First-principles data

According to r²SCAN, a Mn substitutional on Zr (Mn_Zr) in ordered Hf0.5Zr0.5O2 [P-1, no. 2] (ordered alloy) (remark: this charge state isn't settled) has a Mn–O nearest-neighbour bond length for charge +3 of 1.70 angstrom and a magnitude of the Mn displacement from its lattice site for defect charge +3 of 0.61 angstrom.